DFT results

When AlBN2 [P3m1] (under -1% of biaxial strain in the (0001) plane) is calculated with PBE0@PBE, the calculated width of the largest electronic gap close to E_F is 6.019 eV and the calculated energy gap between occupied and unoccupied states is 6.019 eV.
When GeSi2 [P3m1] is calculated with DFT (PBE), the calculated width of the largest electronic gap close to E_F is 0.533 eV and the calculated energy gap between occupied and unoccupied states is 0.533 eV.
We ran DFT (PBEsol) on the point defect Vac(F)⁰ in CaF2 (calcium fluoride) [I4/mmm] (+1.5% biaxial strain in the (001) plane, 24-atom supercell) and found that its calculated width of the largest electronic gap close to E_F is 5.255 eV and its calculated energy gap between occupied and unoccupied states is 0.645 eV. Experimentally, undoped CaF2 (Fm-3m) has a band gap of 11.8 eV (indirect).
We ran r²SCAN+rVV10 on La3YO6 [Cm] and found that its calculated width of the largest electronic gap close to E_F is 4.258 eV and its calculated energy gap between occupied and unoccupied states is 4.258 eV.
When ordered LiBr0.5I0.5 [P3m1] is calculated with PBE+D3, the calculated width of the largest electronic gap close to E_F is 4.113 eV and the calculated energy gap between occupied and unoccupied states is 4.113 eV.
We ran hybrid DFT (HSE06) on the point defect P(S) in ordered GaSe0.5S0.5 [P-6m2] (with 12.5% phosphorus) and found that its calculated width of the largest electronic gap close to E_F is 1.503 eV and its calculated energy gap between occupied and unoccupied states is 0.000 eV.
When the point defect Vac(I)⁰ in NaAg2Br2I [P3m1] (supercell of 24 atoms) is calculated with hybrid DFT (HSE06), the calculated width of the largest electronic gap close to E_F is 1.292 eV and the calculated energy gap between occupied and unoccupied states is 0.000 eV.
We ran SCAN on rock-salt lead selenide and found that its calculated width of the largest electronic gap close to E_F is 0.647 eV and its calculated energy gap between occupied and unoccupied states is 0.647 eV. As measured, it has a band gap of 0.27 eV (halite).